First-principles data

According to LDA+U, SrAu2O2 (#141) has a lowest optical phonon frequency at Γ (imaginary shown as negative) of -88.00 cm⁻¹. At the DFT-PBEsol level, Pd2In (#160) shows an in-plane ρ0 × λ (⊥ c) of 9.512 10⁻¹⁶ Ω m², a ρ0 × λ (∥ c) of 11.47 10⁻¹⁶ Ω m², an isotropic Poisson ratio (VRH) of 0.387, an isotropic aggregate VP of 4.103 km/s, a speed of sound (shear waves, polycrystal) of 1.764 km/s and a Debye temperature from elastic constants of 232.4 K.